DFT results

According to r2SCAN, a-SiO2/a-HfO2 (oxide layer: 75% Lu + 25% W) (remark: a learned potential made the glass) has an added thickness of 2.90 Å and an energy per cation from its crystalline oxide of 0.099 eV.
According to r2SCAN, a-SiO2/a-HfO2 (oxide layer: 75% Ho + 25% Ga) (remark: a learned potential made the glass) has an added thickness of 2.37 Å and an energy per cation from its crystalline oxide of 0.041 eV.
At the r2SCAN level, amorphous SiO2/HfO2 with an oxide layer of 75% Ta and 25% Dy (remark: a learned potential made the glass) shows an added thickness of 3.14 Å and an energy per cation from its crystalline oxide of 0.031 eV.
At the r2SCAN level, a-SiO2/a-HfO2 (oxide layer: 75% Ta + 25% Sn) (remark: a learned potential made the glass) shows an added thickness of 3.20 Å and an energy per cation from its crystalline oxide of 0.345 eV.
According to r2SCAN, YO_x-inserted amorphous SiO2/HfO2 (remark: a learned potential made the glass) has an added thickness of 2.57 Å and an energy per cation from its crystalline oxide of -0.048 eV.
At the r2SCAN level, a-SiO2/a-HfO2 (oxide layer: 50% Ba + 50% Zr) (remark: a learned potential made the glass) shows an added thickness of 2.87 Å and an energy per cation from its crystalline oxide of -0.715 eV.
At the r2SCAN level, a-SiO2/a-HfO2 (oxide layer: 50% Th + 50% Ti) (remark: a learned potential made the glass) shows an added thickness of 2.82 Å and an energy per cation from its crystalline oxide of 0.351 eV.
According to r2SCAN, CeO_x-inserted amorphous SiO2/HfO2 (remark: a learned potential made the glass) has an added thickness of 2.98 Å and an energy per cation from its crystalline oxide of 0.513 eV.
According to r2SCAN, a-SiO2/a-HfO2 (oxide layer: 75% Ge + 25% Po) (remark: a learned potential made the glass) has an added thickness of 2.84 Å and an energy per cation from its crystalline oxide of 0.278 eV.
According to r2SCAN, GaO_x-inserted amorphous SiO2/HfO2 (remark: a learned potential made the glass) has an added thickness of 2.05 Å and an energy per cation from its crystalline oxide of 0.316 eV.
According to r2SCAN, ZrO_x-inserted amorphous SiO2/HfO2 (remark: a learned potential made the glass) has an added thickness of 2.63 Å and an energy per cation from its crystalline oxide of 0.368 eV.
According to r2SCAN, a-SiO2/a-HfO2 (oxide layer: 75% Cs + 25% Ca) (remark: a learned potential made the glass) has an added thickness of 3.43 Å and an energy per cation from its crystalline oxide of -1.37 eV.
At the r2SCAN level, amorphous SiO2/HfO2 with an oxide layer of Lu (remark: a learned potential made the glass) shows an added thickness of 2.47 Å and an energy per cation from its crystalline oxide of 0.138 eV.
At the r2SCAN level, a-SiO2/a-HfO2 (oxide layer: 50% Be + 50% Nb) (remark: a learned potential made the glass) shows an added thickness of 2.24 Å and an energy per cation from its crystalline oxide of 0.267 eV.
At the r2SCAN level, a-SiO2/a-HfO2 (oxide layer: 75% In + 25% Nb) (remark: a learned potential made the glass) shows an added thickness of 2.61 Å and an energy per cation from its crystalline oxide of 0.236 eV.